| Formula | Space group | System | Theory | DOS within ~0.4 eV of EF [states/eV per atom] |
|---|---|---|---|---|
| WRh3 | C2/m | neutral Rh vacancy (site 2 of 3), 32-atom cell | GGA-PBEsol | 0.746 |